Computed values

Crystal	System	Functional	Remark	Al 2p3/2 binding energy shift relative to the substrate peak [eV]
AlN(0001), with three F for every four top Al atoms	surface Al atom (bonded to F and 3 N; 1.7 Å below the adsorbate-free surface's top heavy atom; one of 2 alike) beside reacted HBr (split into Br (on Al) and H (on F)), coverage 1.00 per nm²	PBEsol ΔSCF on r2SCAN+rVV10 geometries	its lab check passed, but had no case like this; the slab has an unscreened polarization field; the slab's own field lowers the top's lines by roughly 0.55 eV against the substrate's; other products may be lower	-0.27